Within DFT-r2SCAN, AlInAu2Pd2Ti2 (P-4m2, tetragonal) is found to have a volume of 16.4 Å³/atom.
VBi2O5 (Cmc2_1, orthorhombic) was studied in DFT-PBEsol, where its net magnetic moment equals 0.12 μB/atom.
BiLaCa2O6 (R-3, rhombohedral) was studied in DFT-r2SCAN (remark: without LO-TO splitting), where its highest zone-center phonon frequency equals 622 cm-1.
Within mBEEF, V2CPb (P63/mmc) is found to have a density of states within about 0.2 eV of the Fermi level of 0.575 states/eV per atom.
CuCo4Lu5 (P4/mmm, tetragonal) was studied in DFT-HSE06 (remark: doubtful), where its formation energy equals -0.36 eV/atom.
Ba5SrO2Se4 (C2/m) was studied in DFT-HSE06 (remark: without LO-TO splitting), where its highest zone-center phonon frequency equals 294 cm-1.
Hf2Hg3Cs2S8 (P-1, triclinic) was studied in DFT-PBEsol, where its mean electron effective mass equals 0.40 m_e.
Within DFT-PBEsol, Cd2SnO4 (Pbam) (+2.4% biaxial strain in the (100) plane) is found to have an energy relative to the unstrained cell of 9.776 meV/atom and a mean in-plane stress, positive in tension of 5.001 GPa.
Within MACE-MPA-0 (machine-learned potential), Ba2Y2LiAg3 (I4mm) (-1.5% uniaxial strain along [001], other dimensions held) is found to have an energy relative to the unstrained cell of 1.163 meV/atom and a uniaxial stress, positive in tension of -0.864 GPa.
Sn2ZrN4 (R3m, rhombohedral) was studied in DFT-r2SCAN, where its mean electron effective mass equals 0.18 m_e.
CuLaSeTe (R-3m, rhombohedral) was studied in evGW@r²SCAN, where its computed band gap equals 1.45 eV.
Within DFT-r2SCAN, Li3PSSe3 (Cm, monoclinic) is found to have a volume of 22.1 Å³/atom.
Within MACE-MPA-0 (machine-learned potential), Hg2Mn2STe3 (R3m, rhombohedral) is found to have a formation energy of -0.18 eV/atom.
Within Hartree-Fock, Rb3CsTe2 (P-4m2, tetragonal) is found to have a volume of 61.0 Å³/atom.
marcasite-type ruthenium dinitride was studied in DFT-r2SCAN, where its volume equals 9.0 Å³/atom.
Ru2WSi (P4/mmm, tetragonal) was studied in PET-MAD-S 1.6 (machine-learned potential), where its lowest optical phonon at the zone centre (negative if imaginary) equals 118.3 cm⁻¹.
Al2NiRh (Fm-3m, cubic) was studied in DFT-PBEsol, where its formation energy equals -0.82 eV/atom.
Within DFT-HSE06, Sc3N2 (R-3m) is found to have a lowest optical phonon at the zone centre (negative if imaginary) of 132.8 cm⁻¹.
Within r²SCAN+D3(BJ), Sn4S5Se3 (Pm) is found to have a mean distance from the Sn site to its 6 nearest neighbours of 2.623 Å.
Within rMS-RPBEl, AlGa4As5 (R3m, rhombohedral) is found to have a mean electron effective mass of 0.05 m_e.
InScO3 (R32) (on the lattice of InGaO3) was studied in HISS, where its computed band gap equals 5.94 eV.
Cs3SbS3 (R3m, rhombohedral) was studied in DFT-r2SCAN, where its lowest optical phonon at the zone centre (negative if imaginary) equals 36.99 cm⁻¹, its mean electronic relative permittivity equals 3.691, its long-wavelength refractive index (mean over directions) equals 1.921 and its birefringence (extraordinary less ordinary index) equals -0.102.
manganese disulfide (R-3m, rhombohedral) ((0001) in-plane biaxial strain of +1.2%) was studied in DFT-r2SCAN, where its largest spin moment on one atom equals 3.157 μB. As measured, unstrained MnS2 (Pa-3) has an ordered moment of 5 μB (for Mn, 4.2 K).
Mo2GeN (P6_3/mmc, hexagonal) was studied in DFT-PBEsol (remark: doubtful: it relaxed to a cell whose proportions differ from the given one's by over 8%), where its computed band gap equals 0.00 eV.
Within DFT-PBEsol, AlNiCoTi (Pmmm, orthorhombic) is found to have a volume of 12.2 Å³/atom.
Within SevenNet-0 (machine-learned potential), Rh2FeHf3 (P4/mmm, tetragonal) (remark: doubtful: it relaxed to a cell whose proportions differ from the given one's by over 8%) is found to have a shear modulus (Hill average) of 22.82 GPa, a Young's modulus (Hill average) of 65.36 GPa, an elastic constant C11 of 174.9 GPa, an elastic constant C12 of 148.9 GPa, an elastic constant C13 of 149.8 GPa and an elastic constant C33 of 205.7 GPa.
Within DFT-PBEsol, Zn3Au2 (R-3m, rhombohedral) is found to have a density of states within about 0.2 eV of the Fermi level of 0.211 states/eV per atom.
Within r²SCAN+rVV10, Ni2PtCoFe2 (P4mm, tetragonal) ((110) in-plane biaxial strain of -1.6%) is found to have a density of states within about 0.2 eV of the Fermi level of 0.826 states/eV per atom, a spin polarisation near the Fermi level of -65.07 %, a largest spin moment on one atom of 3.045 μB, an energy relative to the unstrained cell of 3.420 meV/atom and a mean in-plane stress, positive in tension of -2.664 GPa.
Within DFT-r2SCAN, NiRu2Y3 (P4/mmm, tetragonal) ((110) in-plane biaxial strain of -1%) is found to have a lattice constant a of 3.400 Å, a lattice constant c of 9.953 Å, a density of 7.614 g/cm³, a mean distance to the nearest neighbour of 2.887 Å, a shortest distance from Y to its first shell of neighbours of 2.870 Å and a longest distance from Y to its first shell of neighbours of 2.975 Å.
Sc2RbCl7 (Cmmm, orthorhombic) ((001) in-plane biaxial strain of -1.5%) was studied in DFT-PBEsol, where its static dielectric constant equals 12.5.
Sn2Pb3Se4Te (R3m, rhombohedral) (under +2.25% shear between [0001] and [1-100]) was studied in DFT (LDA), where its energy relative to the unstrained cell equals 2.188 meV/atom and its shear stress equals 1.131 GPa.
Within rev-vdW-DF2, 1T-hafnium diselenide (ε = +1.6% along [1-100], all other strain components zero) is found to have an energy relative to the unstrained cell of 2.467 meV/atom and a uniaxial stress, positive in tension of 1.968 GPa.